First-principles data

| formula | symmetry | theory | remark | result |
|---|---|---|---|---|
| K2AlH5 | P4/mmm | PBEsol | - | hole eff. mass (directional harmonic avg.) 0.844 m0; isotropic shear modulus μ (Hill approximation) 15.85 GPa; Young's modulus (Voigt–Reuss–Hill average) 38.23 GPa; elastic stiffness constant C11 43.98 GPa; elastic stiffness constant C12 1.56 GPa |
| hexagonal ZrSiC2 | P63mc, No. 186 | PBEsol | - | hole eff. mass (directional harmonic avg.) 0.742 m0 |
| orthorhombic MgCd3S2Se2 | Fmm2, No. 42 | r²SCAN+D3(BJ) | - | hole eff. mass (directional harmonic avg.) 0.416 m0 |
| tetragonal CdHgZn2S4 | P-42m, No. 111 | r2SCAN | - | hole eff. mass (directional harmonic avg.) 0.320 m0 |
| tetragonal AuCl | I41/amd, No. 141 | r2SCAN | - | hole eff. mass (directional harmonic avg.) 0.509 m0 |
| K2NaLiTe2 | P-4m2 | r2SCAN | doubtful | hole eff. mass (directional harmonic avg.) 0.773 m0 |
| Ba6MgZnS8 | R32 | PBEsol | - | hole eff. mass (directional harmonic avg.) 0.657 m0; isotropic shear modulus μ (Hill approximation) 24.01 GPa; Young's modulus (Voigt–Reuss–Hill average) 61.07 GPa; elastic stiffness constant C11 86.17 GPa; elastic stiffness constant C12 29.33 GPa |
| orthorhombic MgSn3O4 | Pmm2, No. 25 | rVV10 | - | hole eff. mass (directional harmonic avg.) 0.803 m0; isotropic shear modulus μ (Hill approximation) 18.98 GPa; Young's modulus (Voigt–Reuss–Hill average) 47.64 GPa; Poisson's ratio (Voigt–Reuss–Hill average) 0.255 |
| tetragonal K2HfCl4Br2 | I4/m, No. 87 | optB88-vdW | doubtful | hole eff. mass (directional harmonic avg.) 1.981 m0 |
| NaLa2CsTe4 | P2/m | PBEsol | - | hole eff. mass (directional harmonic avg.) 0.457 m0; isotropic shear modulus μ (Hill approximation) 13.37 GPa; Young's modulus (Voigt–Reuss–Hill average) 34.40 GPa; Poisson's ratio (Voigt–Reuss–Hill average) 0.287; speed of sound (longitudinal, polycrystalline) 2.973 km/s |
| AlGa3Se4Te2 | Cm | PBEsol | - | hole eff. mass (directional harmonic avg.) 0.728 m0 |
| tetragonal LiZn2AlO4 | I-42m, No. 121 | r2SCAN | - | hole eff. mass (directional harmonic avg.) 1.067 m0 |
| rhombohedral KIF6 | R-3, No. 148 | r2SCAN | - | hole eff. mass (directional harmonic avg.) 4.179 m0 |
| rhombohedral Be2Zn3SSe4 | R3m, No. 160 | OFR2 | - | hole eff. mass (directional harmonic avg.) 0.415 m0 |
| orthorhombic InZnRhO4 | Imma, No. 74 | AM05 | - | hole eff. mass (directional harmonic avg.) 1.981 m0 |
| trigonal TePBr | P3m1, No. 156 | HLE17 | - | hole eff. mass (directional harmonic avg.) 0.807 m0 |
| Ba2AuAs | R3m | r2SCAN | doubtful | hole eff. mass (directional harmonic avg.) 2.816 m0 |
| monoclinic SnCdHgZnS4 | Pm, No. 6 | WC | doubtful | hole eff. mass (directional harmonic avg.) 1.403 m0 |
| hexagonal SnZnSe2 | P63mc, No. 186 | optB88-vdW | - | hole eff. mass (directional harmonic avg.) 0.618 m0 |
| orthorhombic Li2TaNbO6 | Amm2, No. 38 | r2SCAN | - | hole eff. mass (directional harmonic avg.) 3.183 m0 |
| BaCdPt2O6 | Amm2 | PBEsol | doubtful | hole eff. mass (directional harmonic avg.) 2.120 m0 |
| tetragonal Al3P2Bi | P-4m2, No. 115 | TASK | - | hole eff. mass (directional harmonic avg.) 0.339 m0 |
| trigonal LiLuS2 | P-3m1, No. 164 | PBEsol | - | hole eff. mass (directional harmonic avg.) 0.473 m0; isotropic shear modulus μ (Hill approximation) 33.25 GPa; Young's modulus (Voigt–Reuss–Hill average) 81.99 GPa; elastic stiffness constant C11 128.1 GPa; elastic stiffness constant C12 35.32 GPa |
| monoclinic ZnIn2SeS3 | Cm, No. 8 | r²SCAN+D3(BJ)-ATM | - | hole eff. mass (directional harmonic avg.) 0.459 m0 |